PdPtBr4 in Pc, monoclinic
functional: LDA
formation energy: -0.59 eV per atom

ordered Ta0.5Nb0.5C in P-6m2, hexagonal
functional: PBEsol
formation energy: -0.23 eV per atom

Ba2FeTe3 in P-6, hexagonal
functional: PET-OMat-S (machine-learned potential)
formation energy: -0.78 eV per atom

Hf4Ni7Ge6 in Im-3m, cubic
functional: PBE
formation energy: -0.58 eV per atom

Fe6PtGa in P4/mmm
functional: PET-OMat-S (machine-learned potential)
formation energy: -0.10 eV per atom

ordered Ta0.5Nb0.5P in C2/m, monoclinic
functional: PBE
formation energy: -0.57 eV per atom

SnGe4SeTe4 in Cm
functional: LDA
formation energy: -0.18 eV per atom

SrHfH6 in C2/m, monoclinic
functional: LDA
formation energy: -0.51 eV per atom